Crystal	Symmetry	Case	Method	Remark	Result
η2-AlCu	C2/m, #12	Pd at the Al position (PdAl) (next to 5 Al and 6 Cu), 1-in-15 replacement	GGA-PBEsol	-	mean density of states in a window of roughly ±0.4 eV centred on EF 0.230 states/eV per atom
monoclinic Pt4Zn3Al	C2/m, #12	-	DFT-LDA	doubtful	mean density of states in a window of roughly ±0.4 eV centred on EF 0.191 states/eV per atom
Zr2Zn3	P4/mbm	-	r²SCAN	-	mean density of states in a window of roughly ±0.4 eV centred on EF 0.431 states/eV per atom
monoclinic CrFe5Ni6	C2/m, #12	-	HSE	doubtful: the cells may be in different spin or electronic states, so their differences needn't come from the stated change	mean density of states in a window of roughly ±0.4 eV centred on EF 0.404 states/eV per atom; near-EF spin polarization -38.56 %; maximum atom-resolved spin moment 3.309 μ_B
tetragonal Ni2ZrGe2	I4/mmm, #139	-	r²SCAN	-	mean density of states in a window of roughly ±0.4 eV centred on EF 0.625 states/eV per atom
cubic Mn2RhGa	F-43m, #216	neutral Ga-on-Mn antisite (GaMn) (next to 4 Mn and 4 Rh), supercell size: 32 atoms	N12	not the ground state	mean density of states in a window of roughly ±0.4 eV centred on EF 1.251 states/eV per atom; near-EF spin polarization -12.78 %; net μ_spin per cell 44.62 μ_B; maximum atom-resolved spin moment 2.887 μ_B
LaRuIrP2	P4/nmm	neutral H interstitial, 30-atom cell	r²SCAN	-	mean density of states in a window of roughly ±0.4 eV centred on EF 0.333 states/eV per atom
orthorhombic Zr2MgTi5Ru4	Imma, #74	pair in the far arrangement	r²SCAN+SOC	-	mean density of states in a window of roughly ±0.4 eV centred on EF 0.694 states/eV per atom
Ir2CuNi	Pmm2	-	TM	-	mean density of states in a window of roughly ±0.4 eV centred on EF 1.153 states/eV per atom
orthorhombic ZrTa5Mo6	Immm, #71	-	r²SCAN	-	mean density of states in a window of roughly ±0.4 eV centred on EF 0.890 states/eV per atom
orthorhombic Y4Ga3Al	Pmm2, #25	neutral Y-on-Ga antisite (YGa) (site 3 of 3), supercell size: 32 atoms	HSE	-	mean density of states in a window of roughly ±0.4 eV centred on EF 0.628 states/eV per atom
monoclinic Zr2PtGeSi	C2/m, #12	-	r²SCAN+rVV10	-	mean density of states in a window of roughly ±0.4 eV centred on EF 0.434 states/eV per atom
orthorhombic K2MnI3Cl3	Fmm2, #42	-	r²SCAN	-	mean density of states in a window of roughly ±0.4 eV centred on EF 0.204 states/eV per atom; near-EF spin polarization 37.69 %; maximum atom-resolved spin moment 3.358 μ_B
orthorhombic Ca2Pt3PdZn4	C222, #21	-	optB88-vdW	-	mean density of states in a window of roughly ±0.4 eV centred on EF 0.299 states/eV per atom
monoclinic Sc4SiTe3	P2/c, #13	Se at the Te position (SeTe) (site 1 of 3), 1-in-12 replacement	GGA-PBEsol	-	mean density of states in a window of roughly ±0.4 eV centred on EF 0.441 states/eV per atom
kagome metal KV3Sb5	-	neutral Sb vacancy (Vac_Sb) (6-fold site), supercell size: 27 atoms	optB88-vdW	-	mean density of states in a window of roughly ±0.4 eV centred on EF 0.646 states/eV per atom
trigonal Pt2In3	P-3m1, #164	Fe at the In position (FeIn) (6-fold site), 16.7% Fe doping	HSE12	-	mean density of states in a window of roughly ±0.4 eV centred on EF 0.238 states/eV per atom; near-EF spin polarization -5.21 %; net μ_spin per cell 3.576 μ_B; maximum atom-resolved spin moment 3.580 μ_B
tetragonal Sr4YSe5	I4/m, #87	-	GGA-PBEsol	-	mean density of states in a window of roughly ±0.4 eV centred on EF 0.258 states/eV per atom
rhombohedral Nb4GaC2	R-3m, #166	neutral Nb vacancy (VNb) (site 2 of 2), supercell size: 28 atoms	HSE	-	mean density of states in a window of roughly ±0.4 eV centred on EF 0.313 states/eV per atom
tetragonal U2Pt2In	P4/mbm, #127	Cd at the In position (CdIn), 25% Cd doping	HSE	not the ground state	mean density of states in a window of roughly ±0.4 eV centred on EF 0.555 states/eV per atom; near-EF spin polarization 6.53 %; net μ_spin per cell 18.62 μ_B; maximum atom-resolved spin moment 2.000 μ_B
monoclinic InAlS2	C2/m, #12	-	r²SCAN	-	mean density of states in a window of roughly ±0.4 eV centred on EF 0.055 states/eV per atom
tetragonal Ta3Cr	P4/mmm, #123	-	optPBE-vdW	-	mean density of states in a window of roughly ±0.4 eV centred on EF 1.216 states/eV per atom
monoclinic Mg4Al7Ge	C2, #5	dopants on nearby sites	HISS	-	mean density of states in a window of roughly ±0.4 eV centred on EF 0.364 states/eV per atom
rhombohedral WMo5Co7	R3m, #160	Nb at the W position (NbW), 1-in-4 replacement	GGA-PBEsol	-	mean density of states in a window of roughly ±0.4 eV centred on EF 1.168 states/eV per atom; near-EF spin polarization -3.99 %; maximum atom-resolved spin moment 0.895 μ_B
Mn2Fe2Ni3	Imm2	-	GGA-PBEsol	doubtful	mean density of states in a window of roughly ±0.4 eV centred on EF 1.378 states/eV per atom; near-EF spin polarization -15.00 %; maximum atom-resolved spin moment 1.859 μ_B
tetragonal MnFe5Ni6	P4/mmm, #123	Pt at the Ni position (PtNi) (site 2 of 3), 8.33% Pt doping	r²SCAN	-	mean density of states in a window of roughly ±0.4 eV centred on EF 0.597 states/eV per atom; near-EF spin polarization -45.32 %; net μ_spin per cell 42.67 μ_B; maximum atom-resolved spin moment 3.521 μ_B
monoclinic Pt4SSe5Te2	Pm, #6	-	optB88-vdW	doubtful	mean density of states in a window of roughly ±0.4 eV centred on EF 0.283 states/eV per atom
hexagonal ScSe	P63/mmc, #194	-	SCAN	-	mean density of states in a window of roughly ±0.4 eV centred on EF 0.488 states/eV per atom
Ca2Mg10Al3Ga	C2	-	HSE03	-	mean density of states in a window of roughly ±0.4 eV centred on EF 0.323 states/eV per atom
cubic Fe11Si5	Pm-3m, #221	Ag at the Si position (AgSi) (site 1 of 3), 1-in-10 replacement	GGA-PBEsol	-	mean density of states in a window of roughly ±0.4 eV centred on EF 0.877 states/eV per atom; near-EF spin polarization 18.39 %; maximum atom-resolved spin moment 2.521 μ_B
hexagonal Hf9Re4O3	P63/mmc, #194	neutral interstitial N atom (N_i), supercell size: 32 atoms	r²SCAN	doubtful: a label or description may not fit the structure that was computed	mean density of states in a window of roughly ±0.4 eV centred on EF 0.551 states/eV per atom
Co6HfTi2Si6	Fmmm	-	r²SCAN	-	mean density of states in a window of roughly ±0.4 eV centred on EF 0.517 states/eV per atom